First-principles data

## Si dangling bond back-bonded to three C atoms near the interface of SiO₂ on the polar (0001) and (000-1) faces of 4H-SiC, 0.8 Å into the 4H-SiC from interface 1, the Si face, (0001), of 4H-SiC against SiO2, total charge 0, reaction: Si-H → bare Si + H on a nearby anion
DFT-r2SCAN results
remark: one path at one site in one model; the end is hardly a minimum; the same calculation in HSE06 missed its lab check
reverse barrier: 0.03 eV
reaction energy (final less initial state): 3.05 eV

## amorphous In-Ga oxide (In:Ga = 1:5), Ga atom (bonded to 5 O; 3.57 Å from the defect) at an O vacancy with one H 2.8 Å away (charge -1; as H on metal; the missing O was bonded to 3 Ga; the metals nearest to the vacant site are Ga at 1.5 Å, Ga at 1.7 Å, Ga at 2.2 Å, Ga at 3.2 Å and Ga at 3.3 Å)
LAK on r2SCAN geometries results
remark: such values missed their lab check; a learned potential made the glass; metals trap two of the electrons, and in HSE06 such forms are almost never as stable as charge +1
quadrupole coupling C_Q of ⁷¹Ga: -21.3 MHz

## bare Ta(110) surface, ordered monolayer of the amine C6H7N (R-NH2 → RNH2*, R = phenyl), areal density 3.72 nm⁻², 2-molecule supercell
BEEF-vdW on rev-vdW-DF2 geometries results
remark: not checked against measurements
work function of the uncoated surface: 5.02 eV

## bond-switching model of amorphous SiO₂ at normal density, one NO molecule, energetically preferred site in one glass model, centered 3 Å from the nearest atom of the unperturbed network, closest approach N–O at 2.77 Å
PBE0-D3(BJ) on r2SCAN+rVV10 geometries results
remark: not checked against measurements; the glass is a bond-switching model; the search can miss sites where the gas takes an electron or reacts
solution energy (from the free gas, negative if bound): -0.27 eV

## a-In–Ga–Zn–O with cation ratio In:Ga:Zn = 1:4:1, O atom (bonded to 1 In and 2 Ga; to 1 In, 2 Ga and 1 Zn without the defect; 3.44 Å from the defect) at interstitial H (charge +1; as a hydroxyl; nearest metals Ga at 2.2 Å, Zn at 2.4 Å, Ga at 2.7 Å, In at 2.8 Å and In at 2.9 Å)
LAK on r2SCAN geometries results
remark: such values missed their lab check; a learned potential made the glass
quadrupole coupling C_Q of ¹⁷O: 5.04 MHz

## molecular N₂ interstitial defect in amorphous GaZnO (Ga/Zn = 1/2), next to a void, where at charge 0 it settles as molecular N₂, one N forming a 2.42 Å bond to Zn and the other lacking metal bonds, Fermi level at the bottom of the conduction band, N₂ gas as the reference state
HSE06 (relaxed in HSE06) results
remark: a learned potential made the glass; not checked against measurements; without dispersion; one site in one model
formation energy (charge 0): 0.97 eV

## fluorinated rutile GeO₂(110) surface with 5.6 terminal and 5.6 bridging F atoms per nm², in which 1.9 O atoms per nm² are then each replaced by 2 F, surface unit cell of 1.07 nm²
r2SCAN+rVV10 results
remark: a rebuilt layer, which a real surface needn't reach; from a provisional projection; sensitive to the slab's thickness
mean ICOHP of the intact back bonds to O before the modification (lifted surface Ge bonded to 1 F of the added atoms): -6.38 eV
mean ICOHP of the intact back bonds to O after the modification (lifted surface Ge bonded to 1 F of the added atoms): -8.59 eV

## H-terminated AlN(0001), reaction GaCl(g) + H* → GaHCl* (insertion in a surface bond) at a surface Al atom, H adatoms at 0.75 per surface atom, 1.00 nm² cell
RPBE//r2SCAN+rVV10 results
remark: not checked against measurements; a lower path may exist; other bonds change too
activation barrier (from the start of the path): 2.54 eV
transition-state energy (relative to the separated reactants): 0.84 eV
reverse barrier: 2.20 eV